DFT results

Task: estimate the r²SCAN result for Mn2CrTe3 (Ibam, No. 72).
Answer: density 5.20 g cm⁻³, formation energy ΔEcp relative to the most competing phases 92 meV/atom and cohesion energy 3.24 eV/atom

Q: What does r²SCAN give for BiAlO3 (P21, No. 4)?
A: The density is 6.40 g cm⁻³, the formation energy ΔEcp relative to the most competing phases is 82 meV/atom and the cohesion energy is 5.10 eV/atom.
In experiments on BiAlO3 (perovskite, R3c), the density is 8.201 g/cm³ (from unit-cell volume).